DFT results

r2SCAN+rVV10 gives an unsupported 6-cation-layer ZrO2 (101) slab cleaved from the tetragonal P42/nmc phase (3.6 × 3.6 × 5.2 Å cell setting, bare surfaces, 2 Zr replaced by Sc in the 2nd cation layer and 1 O removed from the slab per 45 Å² cell) (remark: this method missed its lab check; the doped film is only metastable; the doped film is only metastable with the dopants in the middle; includes a rearrangement of a face with the dopants in the middle) an energy of segregation from the centre of the film (negative if favourable) of -0.475 eV per Sc.